First-principles data

[MACE-MPA-0 (machine-learned potential)] InGa2Bi3 (P2/m, no. 10) (remark: doubtful): InBi–GaBi mixing energy (P4/mmm endmembers as reference) = 5.616 meV per atom